DFT results

Compound & System & Method & Remark & Permeation energy barrier ΔE$_{perm}$ (top of the easiest pathway through the glass, with the free gas as zero), median value for 5 cells [eV] \\
\hline
glassy TiSi$_2$O$_6$ & one CH4 molecule & r2SCAN on r2SCAN+rVV10 geometries & not checked against measurements; a learned potential made the glass; in some cells a lower path may be missing & 2.11 \\